First-principles data

At the MS-B86bl level, neutral v_Au in intermetallic Sr2CaAu2 [P4/mbm] (cell size N_atoms = 40) shows a density of states N(E) averaged over approximately EF ± 0.4 eV of 0.600 states/eV per atom.
At the rVV10 level, I substituting for S (next to 3 W) in WMoS2Te2 [P21/m] (1 in 8) shows a density of states N(E) averaged over approximately EF ± 0.4 eV of 0.400 states/eV per atom.
At the r²SCAN-L level, neutral Al_Cu in Heusler ScCu2Al (cell size N_atoms = 32) shows a density of states N(E) averaged over approximately EF ± 0.4 eV of 0.320 states/eV per atom.
According to GGA-PBEsol, intermetallic V2Pd5Au [I4/mmm] (remark: not the ground state) has a density of states N(E) averaged over approximately EF ± 0.4 eV of 0.989 states/eV per atom, a spin polarization around the Fermi energy of 86.60 %, a highest Γ-point phonon frequency of the simulation cell of 243.5 cm⁻¹, a highest spin moment of any atom of 1.681 μ_B and an enthalpy of mixing ΔH_mix from the Pm-3m end members VPd3 and VAu3 of -15.36 meV/atom.
At the r²SCAN level, intermetallic TaWMo14 [P4/mmm] shows a density of states N(E) averaged over approximately EF ± 0.4 eV of 0.539 states/eV per atom.
According to r²SCAN, Sr4Ni4Sb3AsN2 [P1] has a density of states N(E) averaged over approximately EF ± 0.4 eV of 0.557 states/eV per atom and an enthalpy of mixing ΔH_mix from the C2/m end members Sr2Ni2As2N and Sr2Ni2Sb2N of 10.83 meV/atom.
At the GGA-PBEsol level, Pt_Mo in titanium molybdenum silicide TiMoSi [Pnma] (1 out of 8) shows a density of states N(E) averaged over approximately EF ± 0.4 eV of 0.595 states/eV per atom.
At the HISS level, a neutral Cu-on-Ag antisite (next to 6 Ag and 6 Cu) in Ag5Cu4 [P31m] (27-atom cell) (remark: doubtful) shows a density of states N(E) averaged over approximately EF ± 0.4 eV of 0.248 states/eV per atom.
According to GGA-PBEsol, a neutral Te-on-Hf antisite in HfZrCTe [P-3m1] (32-atom cell) has a density of states N(E) averaged over approximately EF ± 0.4 eV of 0.277 states/eV per atom.
At the GGA-PBEsol level, neutral v_Fe in strontium ruthenium iron germanide SrRuFeGe2 [I-4m2] (cell size N_atoms = 25) shows a density of states N(E) averaged over approximately EF ± 0.4 eV of 0.713 states/eV per atom, a spin polarization around the Fermi energy of -28.98 %, a net spin magnetisation per cell of 6.201 μ_B and a highest spin moment of any atom of 1.731 μ_B.
At the HSE06 level, a neutral Ca vacancy in Ca2Pt3PdGe4 [P-4m2] (30-atom cell) shows a density of states N(E) averaged over approximately EF ± 0.4 eV of 0.392 states/eV per atom.
According to WC, Li_Cu (site 1 of 4) in ζ-Cu10Sn3 [P63/m] (1 out of 20) has a density of states N(E) averaged over approximately EF ± 0.4 eV of 0.217 states/eV per atom.